| crystal | space group | method | remark | result |
|---|---|---|---|---|
| RbNa2CuS2 | I4/mmm | PBEsol+D3(BJ) | doubtful | hole effective mass (harmonic mean over directions) 1.536 m_e |
| K6OTe2 | P-3m1 | TASK | doubtful | hole effective mass (harmonic mean over directions) 3.554 m_e |
| ScAg2GaS4 | I-4 | r2SCAN meta-GGA | - | hole effective mass (harmonic mean over directions) 2.150 m_e |
| Ga2Al5As5P2 | R3m | r2SCAN meta-GGA | - | hole effective mass (harmonic mean over directions) 0.262 m_e |
| KScTe2 | P-3m1 | DFT (PBEsol) | - | hole effective mass (harmonic mean over directions) 0.256 m_e; GH 19.61 GPa; polycrystalline Young's modulus (Hill) 49.18 GPa; elastic constant C11 59.40 GPa; elastic constant C12 21.44 GPa |
| Na2CdTe2 | P3m1 | SOGGA | - | hole effective mass (harmonic mean over directions) 0.247 m_e |
| SrMgAlNbO6 | F-43m | mBJ | doubtful | hole effective mass (harmonic mean over directions) 1.323 m_e |
| HgAsAlSeTe3 | P1 | PBEsol+D3(BJ) | doubtful | hole effective mass (harmonic mean over directions) 0.859 m_e |
| Cd2ZnSeTeS | Cc | DFT (PBEsol) | - | hole effective mass (harmonic mean over directions) 0.239 m_e; GH 18.60 GPa; polycrystalline Young's modulus (Hill) 50.11 GPa; maximum phonon frequency at Γ (simulation cell) 296.1 cm^-1; enthalpy of mixing ΔH_mix from the Cmc21 end members Cd2ZnSeTe2 and Cd2ZnSeS2 7.397 meV per atom; polycrystalline Poisson's ratio ν (Hill average) 0.347 |
| Rb2Na2STe | P4mm | r2SCAN meta-GGA | doubtful | hole effective mass (harmonic mean over directions) 1.185 m_e |
| CaRhO6Cl | P312 | LAK | - | hole effective mass (harmonic mean over directions) 2.732 m_e |
| cesium nitrate | R32 | HSE06 hybrid DFT | doubtful | hole effective mass (harmonic mean over directions) 5.343 m_e |
| RbCl2F | P4/mmm | vdW-DF-C09 | doubtful | hole effective mass (harmonic mean over directions) 2.230 m_e |
| CdZn3S3Se | Pmm2 | WC | - | hole effective mass (harmonic mean over directions) 0.350 m_e; GH 24.71 GPa; polycrystalline Young's modulus (Hill) 67.14 GPa; polycrystalline Poisson's ratio ν (Hill average) 0.358; polycrystalline P-wave velocity 4.864 km/s |
| MgCN2 | R-3m | r2SCAN meta-GGA | - | hole effective mass (harmonic mean over directions) 1.168 m_e |
| GaSb2O4Br | P4/mmm | DFT-LDA | - | hole effective mass (harmonic mean over directions) 0.634 m_e |
| Li2GeSe3 | Imm2 | r2SCAN meta-GGA | - | hole effective mass (harmonic mean over directions) 0.945 m_e |
| Pb3SeO4I2 | Amm2 | r2SCAN+rVV10 | doubtful | hole effective mass (harmonic mean over directions) 0.810 m_e |
| NaIrS2 | R-3m | DFT-LDA | - | hole effective mass (harmonic mean over directions) 0.793 m_e |
| TlPN2 | Fd-3m | GAM | doubtful | hole effective mass (harmonic mean over directions) 0.764 m_e |
| SrNiSO6 | P312 | HLE16 | - | hole effective mass (harmonic mean over directions) 3.624 m_e |
| CsNaCdS2 | I-4m2 | DFT (PBEsol) | - | hole effective mass (harmonic mean over directions) 0.683 m_e; GH 12.93 GPa; polycrystalline Young's modulus (Hill) 32.92 GPa; elastic constant C11 54.99 GPa; elastic constant C12 13.45 GPa |
| Fr2AgGaF6 | Fm-3m | DFT (PBEsol) | doubtful | hole effective mass (harmonic mean over directions) 2.255 m_e |
| Na2HgSiS2Se2 | C2 | r2SCAN meta-GGA | - | hole effective mass (harmonic mean over directions) 1.243 m_e |